Computed values

Formula & Space group & System & Theory & Remark & Substitution energy [eV] \\
\hline
BaMnGa₂Ge & P2/m & Cd incorporated on the Ga sublattice (Cd_Ga), 1 of 12 replaced & r2SCAN+SOC & - & 0.46 \\
ZrIn₆ & Fm3̄m & Ag incorporated on the In sublattice (Ag_In), 1 of 24 replaced & MS-B86bl & doubtful: it includes the strain energy of another functional's geometry & -0.38 \\
Ti & P6/mmm & substitutional Re (Re_Ti) (11-fold site), 1 of 36 replaced & MS1 & doubtful: it includes the strain energy of another functional's geometry & -0.24 \\
Li2PbSnS2Se2 & C2 & As substituting for S, 1 in 8 & DFT (r2SCAN) & - & 2.34 \\
Fr₅AuBr₄ & Fmmm & S incorporated on the Br sublattice (S_Br) (site 2 of 2), 1 of 12 replaced & r2SCAN+D4 & doubtful: it includes the strain energy of another functional's geometry & 3.12 \\
Co₅NiS₈ & F4̄3m & Au incorporated on the Ni sublattice (Au_Ni), 1 of 4 replaced & BEEF-vdW & - & 1.28 \\
Pd₂AgSn & P4/mmm & Au incorporated on the Pd sublattice (Au_Pd) (next to 8 Pd and 4 Sn), 1 of 16 replaced & DFT-PBEsol & - & 0.64 \\
InAl₃AsSb₃ & P1 & Se incorporated on the As sublattice (Se_As), 1 of 4 replaced & hybrid DFT (HSE06) & doubtful & 0.60 \\
Ni₃Cu & Pmm2 & Au incorporated on the Ni sublattice (Au_Ni) (site 1 of 3), 1 of 24 replaced & DFT (r2SCAN) & - & 0.36 \\
ScPd₅As & P4/mmm & Ga incorporated on the As sublattice (Ga_As), 1 of 4 replaced & MACE-MPA-0 (machine-learned potential) & - & -0.05 \\
ZrPdGe & Pnma & Al incorporated on the Ge sublattice (Al_Ge), 1 of 8 replaced & PET-OMat-S+D3(BJ) (machine-learned potential) & - & 0.67 \\
Ga2Al3O8 & C2/m & N substituting for O (site 1 of 3), 1 in 16 & DFT (r2SCAN) & - & 5.74 \\
LaAlGe & P6₃/mmc & Si incorporated on the Al sublattice (Si_Al), 1 of 12 replaced & DFT-PBEsol & - & 0.18 \\
Ta10Ga6C & P-31m & Si substituting for Ga, 1 in 12 & hybrid DFT (HSE06) & - & -1.01 \\
Pt₅S₄Se₅Te & P3m1 & Al incorporated on the Pt sublattice (Al_Pt) (site 3 of 5), 1 of 15 replaced & r2SCAN+D3(BJ)-ATM & - & -1.12 \\
Pt₂Ni₂GeSi & P4mm & Pd incorporated on the Ni sublattice (Pd_Ni), 1 of 8 replaced & DFT (r2SCAN) & - & 0.22 \\